Within r2SCAN, a neutral Te monovacancy (V_Te) (site 1 of 4) in a sheet of ReTe₂ (36 atoms per supercell) (remark: doubtful) is found to have an ionization potential (IP) of 4.51 eV.

Within HISS, MgCd₂HgTe₄(112̄0) surface in R3m, rhombohedral (d_slab = 6.9 Å) is found to have an ionization potential (IP) of 5.93 eV.